When hexagonal La₅Sn₃Cl in P6₃/mcm is calculated with r²SCAN, the colour CIELAB (L*) is 73, the colour CIELAB (a*) is -5, the colour CIELAB (b*) is 4 and the colour CIELAB (C*) is 6.

When hexagonal InSnSb in P6₃mc is calculated with r²SCAN+rVV10, the colour CIELAB (L*) is 88, the colour CIELAB (a*) is 1, the colour CIELAB (b*) is 0.00 and the colour CIELAB (C*) is 1.

When Y2Ir3PdGe4 in P-4m2 is calculated with r²SCAN, the colour CIELAB (L*) is 76, the colour CIELAB (a*) is 2, the colour CIELAB (b*) is 10 and the colour CIELAB (C*) is 11.

We ran r²SCAN on SrCa2Pt2 in Cmc21 and found that its colour CIELAB (L*) is 71, its colour CIELAB (a*) is 3, its colour CIELAB (b*) is 9 and its colour CIELAB (C*) is 10.

When hexagonal LaAg₅ in P6/mmm is calculated with r²SCAN, the colour CIELAB (L*) is 80, the colour CIELAB (a*) is 0.00, the colour CIELAB (b*) is 5 and the colour CIELAB (C*) is 5.

We ran r²SCAN on hexagonal Ta₄C₂PS in P6̄m2 and found that its colour CIELAB (L*) is 77, its colour CIELAB (a*) is 3, its colour CIELAB (b*) is 7 and its colour CIELAB (C*) is 8.

We ran r²SCAN on HfZr2NiRh2Al3 in Amm2 and found that its colour CIELAB (L*) is 81, its colour CIELAB (a*) is -4, its colour CIELAB (b*) is 4 and its colour CIELAB (C*) is 6.

When orthorhombic Sr₃In₂Sn in Cmmm is calculated with r²SCAN, the colour CIELAB (L*) is 79, the colour CIELAB (a*) is 10, the colour CIELAB (b*) is -1 and the colour CIELAB (C*) is 10.

We ran r²SCAN on tetragonal CoAl₂ in P4/mmm and found that its colour CIELAB (L*) is 62, its colour CIELAB (a*) is 1, its colour CIELAB (b*) is -6 and its colour CIELAB (C*) is 6.

We ran r²SCAN on orthorhombic SrAu₂Zn in Pnma and found that its colour CIELAB (L*) is 82, its colour CIELAB (a*) is 0.00, its colour CIELAB (b*) is 4 and its colour CIELAB (C*) is 4.

We ran r²SCAN on orthorhombic La₂RhZn₃ in Pmm2 and found that its colour CIELAB (L*) is 80, its colour CIELAB (a*) is 4, its colour CIELAB (b*) is 3 and its colour CIELAB (C*) is 5.

We ran r²SCAN on Sr2Pd2Au in Immm and found that its colour CIELAB (L*) is 73, its colour CIELAB (a*) is 3, its colour CIELAB (b*) is 5 and its colour CIELAB (C*) is 6.

When orthorhombic Ba₃Mg₉Ag₂ in Immm is calculated with r²SCAN, the colour CIELAB (L*) is 85, the colour CIELAB (a*) is 3, the colour CIELAB (b*) is 3 and the colour CIELAB (C*) is 4.

We ran r²SCAN on tetragonal BaRhZn₂Ga in P4/mmm and found that its colour CIELAB (L*) is 72, its colour CIELAB (a*) is 1, its colour CIELAB (b*) is -7 and its colour CIELAB (C*) is 7.

When TaZn2Ga in P4/mmm is calculated with r²SCAN, the colour CIELAB (L*) is 74, the colour CIELAB (a*) is -3, the colour CIELAB (b*) is -4 and the colour CIELAB (C*) is 5.

When tetragonal Ba₂Mg₃In₄Ga in P4̄m2 is calculated with r²SCAN, the colour CIELAB (L*) is 80, the colour CIELAB (a*) is 1, the colour CIELAB (b*) is -3 and the colour CIELAB (C*) is 3.